First-principles data

Calculations on Sc5SiSe5 in C2/m, no. 12 with r²SCAN yield a bulk modulus K of 73 GPa. With r²SCAN, we obtain for Co5CuGa4 in P4/mmm, no. 123 a bulk modulus K of 174 GPa. Calculations on CsK2Ag3Bi2 in R-3m with r2SCAN+rVV10 yield a bulk modulus K of 22 GPa. With r2SCAN+U, we obtain for ZnNiSnF6 in P312 a bulk modulus K of 79 GPa. With r2SCAN+rVV10, we obtain for VOSe in P3m1 a bulk modulus K of 54 GPa. Calculations on Ti2Ir2Cu2GaAl in P-4m2 with r²SCAN yield a bulk modulus K of 195 GPa. With r²SCAN, we obtain for La2MgNi2Al3 in Cm, no. 8 a bulk modulus K of 67 GPa. Calculations on Ti4FeAl2O in P-3m1, no. 164 with r²SCAN yield a bulk modulus K of 135 GPa.